Q: What does r²SCAN give for monoclinic Y6GeAs2Se3 (#12)?
A: The 450 nm reflectance is 29 %, the 550 nm reflectance is 27 %, the 633 nm reflectance is 28 % and the 650 nm reflectance is 27 %.

Q: What does r²SCAN give for orthorhombic Zn2Ga5Al2 (#46)?
A: The 450 nm reflectance is 84 %, the 550 nm reflectance is 83 %, the 633 nm reflectance is 83 % and the 650 nm reflectance is 83 %.

Task: estimate the r²SCAN result for orthorhombic Zr4AgN2 (#63).
Answer: 450 nm reflectance 45 %, 550 nm reflectance 51 %, 633 nm reflectance 51 % and 650 nm reflectance 51 %

Q: What does r²SCAN give for orthorhombic AgAu5Zn2 (#55)?
A: The 450 nm reflectance is 50 %, the 550 nm reflectance is 60 %, the 633 nm reflectance is 82 % and the 650 nm reflectance is 84 %.

Q: What does r²SCAN give for tetragonal V5Mo4Ru (#123)?
A: The 450 nm reflectance is 58 %, the 550 nm reflectance is 60 %, the 633 nm reflectance is 61 % and the 650 nm reflectance is 61 %.

Task: estimate the r²SCAN+rVV10 result for rhombohedral Ag3Pt3Te8 (#166).
Answer: 450 nm reflectance 42 %, 550 nm reflectance 44 %, 633 nm reflectance 45 % and 650 nm reflectance 45 %

Q: What does r²SCAN give for tetragonal CaPdPt2B (#123)?
A: The 450 nm reflectance is 52 %, the 550 nm reflectance is 58 %, the 633 nm reflectance is 51 % and the 650 nm reflectance is 50 %.

Task: estimate the r²SCAN result for monoclinic La2GeSi2 (#12).
Answer: 450 nm reflectance 46 %, 550 nm reflectance 50 %, 633 nm reflectance 55 % and 650 nm reflectance 56 %

Task: estimate the r²SCAN result for orthorhombic Mg4In5Bi (#47).
Answer: 450 nm reflectance 86 %, 550 nm reflectance 85 %, 633 nm reflectance 84 % and 650 nm reflectance 84 %

Q: What does r²SCAN give for Pd5AgAu4 (P4/mmm)?
A: The 450 nm reflectance is 50 %, the 550 nm reflectance is 56 %, the 633 nm reflectance is 60 % and the 650 nm reflectance is 61 %.

Task: estimate the r²SCAN result for cubic MgPdCuSi (#216).
Answer: 450 nm reflectance 49 %, 550 nm reflectance 44 %, 633 nm reflectance 31 % and 650 nm reflectance 27 %

Task: estimate the r²SCAN+rVV10 result for rhombohedral FrAmS2 (#166).
Answer: 450 nm reflectance 18 %, 550 nm reflectance 21 %, 633 nm reflectance 21 % and 650 nm reflectance 20 %